Simulation summary

At the r²SCAN level, AuCu3-type ScIn3 (space group Pm-3m) shows a bulk modulus of 65 GPa.
According to r2SCAN, with independent particles, the hafnium zirconium oxide Hf2Zr2O (space group P4/mmm) has a film's extinction coefficient k at 193 nm of 1.88, a film's refractive index n at 193 nm of 1.13 and a thickness for an optical density of 3 at 193 nm of 60 nm.